Task: estimate the r²SCAN+rVV10 result for rubidium silver gold chloride (Rb₂AgAuCl₄) in #69.
Answer: average volume per atom 28.6 Å³ per atom

Task: estimate the r²SCANh result for Mg4ZnSe5 in I-4.
Answer: average volume per atom 25.5 Å³ per atom